Simulation summary

| compound | symmetry | system | theory | remark | result |
|---|---|---|---|---|---|
| orthorhombic BaCaCu4Si4N2 | Cmmm | - | PBEsol | - | ΔH_f -0.52 eV per atom |
| tetragonal Ca2CdSe2F2 | P-4m2 | - | GLLB-SC | doubtful | hole effective mass m_h* harmonically averaged over directions 1.000 m_e |
| trigonal InGaSeTe | P3m1 | - | optB88-vdW | without LO-TO splitting | highest phonon wavenumber at q = 0 (without LO–TO splitting) 262 1/cm |
| tetragonal HfPb2 | P4/nmm | - | SevenNet-l3i5 (machine-learned potential) | - | lowest q = 0 optical phonon frequency ν_opt (minus sign if imaginary) 23.58 1/cm |
| tetragonal TaW3 | P4/mmm | - | HSE06 | - | near-Fermi-level density of states (DOS, window half-width ≈ 0.2 eV) 0.292 states/eV per atom; ⟨v_F⟩ 8.695 10⁵ m/s |
| triclinic MgHgSn2As3P | P1 | - | SCAN | doubtful: it includes the strain energy of another functional's geometry | mixing energy relative to MgHgSn2As4 and MgHgSn2P4 in the I-4 structure 2.089 meV/atom |
| tetragonal SrAg2Si2 | I4/mmm | - | r2SCAN | - | basal-plane resistivity due to electron-phonon scattering at 300 K 12.23 μΩ-cm; phonon-induced electrical resistivity in the c direction at 300 K 7.731 μΩ-cm; λ_ep 0.260; conduction-electron mean free path at 300 K 15.29 nm |
| orthorhombic BaSrMgAs2 | Cmc21 | at 2 GPa | HISS+SOC | - | calculated minimum direct band gap 1.853 eV |
| cubic NbRuAs | F-43m | - | r2SCAN | - | ΔH_f -0.61 eV per atom |
| tetragonal CsLi2TaS4 | I-42m | - | PBEsol | - | ⟨ε_∞⟩ 4.506; directionally averaged long-wavelength refractive index 2.123; birefringence (n_e − n_o) 0.076 |
| monoclinic Ba3In2As4 | C2/c | - | r2SCAN | - | average nearest-neighbor distance around As (CN = 2) 2.697 Å |
| rhombohedral Al4P3As | R-3m | - | HSE06 | - | volume 16.5 Å³ per atom |
| tetragonal Ca4SbTe2Cl | I4/mmm | - | PBEsol | - | volume 30.0 Å³ per atom |
| CaYPt2 | P4/mmm | - | PBEsol | - | lowest q = 0 optical phonon frequency ν_opt (minus sign if imaginary) 74.09 1/cm; basal-plane resistivity due to electron-phonon scattering at 300 K 6.734 μΩ-cm; phonon-induced electrical resistivity in the c direction at 300 K 7.088 μΩ-cm; λ_ep 0.202; conduction-electron mean free path at 300 K 17.61 nm |
| orthorhombic MgZr3Pt2AgAl2 | Amm2 | - | PBEsol | - | θ_D^el 326.5 K |
| cubic NbCo2Cu | Fm-3m | - | HSE06 | doubtful: a missing or small moment may come from starting with too little spin, or none | B_0 228 GPa |
| SrCaPCl | P3m1 | - | r2SCAN | - | calculated band gap E_g 2.30 eV |
| tetragonal CaCo2Ge2 | I4/mmm | on the lattice of BaCo2Ge2 | HSE06 | - | lowest q = 0 optical phonon frequency ν_opt (minus sign if imaginary) 84.34 1/cm |
| rhombohedral Zr4Cr | R-3m | - | MACE-MPA-0 (machine-learned potential) | without LO-TO splitting | highest phonon wavenumber at q = 0 (without LO–TO splitting) 185 1/cm |
| monoclinic Y10PN | P2/m | +3% biaxial strain in the (001) plane, other dimensions held | PET-OMat-S (machine-learned potential) | without LO-TO splitting | highest phonon wavenumber at q = 0 (without LO–TO splitting) 349 1/cm |
| trigonal Ti3S2Te4 | P3m1 | at 4 GPa | r2SCAN+rVV10 | - | calculated band gap E_g 0.00 eV |
| hexagonal LaZnSi | P-6m2 | - | PBEsol | - | resistivity ρ at 300 K 74.3 μΩ-cm |
| hexagonal PdGaO2 | P63/mmc | - | SevenNet-l3i5 (machine-learned potential) | - | lowest q = 0 optical phonon frequency ν_opt (minus sign if imaginary) 52.55 1/cm |
| Sr2Rh | Fm-3m | - | optB88-vdW | - | volume 30.5 Å³ per atom |
| cubic CoNi3S4 | P-43m | - | MACE-MPA-0 (machine-learned potential) | - | polycrystalline shear modulus in the Voigt-Reuss-Hill approximation 24.12 GPa; Hill-averaged Young's modulus 63.01 GPa; elastic stiffness c11 102.9 GPa; elastic stiffness c12 29.74 GPa; elastic stiffness c44 18.14 GPa; Poisson's ratio from the Hill-averaged bulk and shear moduli 0.306 |
| cubic KBaP | F-43m | - | PET-OMat-S (machine-learned potential) | - | longitudinal wave velocity of the polycrystalline aggregate 3.381 km s⁻¹; isotropic aggregate V_S 1.731 km s⁻¹; θ_D^el 172.1 K |
| MgZrIrRh | F-43m | - | PBEsol | - | θ_D^el 336.4 K |
| tetragonal SnIn2GeN4 | I-42m | - | AM05 | - | volume 15.4 Å³ per atom |
| tetragonal Ga2PN | P4/mmm | -1.2% biaxial strain in the (001) plane | LAK | - | volume 13.4 Å³ per atom |
| trigonal Al4AsSb3 | P3m1 | - | BEEF-vdW | without LO-TO splitting | highest phonon wavenumber at q = 0 (without LO–TO splitting) 342 1/cm |
| tetragonal BaCa2PSb | P4mm | - | PBEsol | - | lowest q = 0 optical phonon frequency ν_opt (minus sign if imaginary) 55.21 1/cm; ⟨ε_∞⟩ 7.344; directionally averaged long-wavelength refractive index 2.710 |
| monoclinic Sr3Al2As4 | C2/c | - | r2SCAN | - | volume 27.0 Å³ per atom |